| Crystal | Case | Method | Remark | Adsorbate binding energy Eb (more negative = stronger binding) [eV] |
|---|---|---|---|---|
| tricarbonyl(1,3-cyclohexadiene)ruthenium adsorbed on dried amorphous SiO2, with strained, exposed Si and 1.4 free OH per nm² | coverage 0.69 per nm², intact | rev-vdW-DF2//r2SCAN+rVV10 | the same calculation in r2SCAN+rVV10 missed its lab check; one small patch, and a learned potential made the glass; the surface is metastable, as it has a lower form | -0.68 |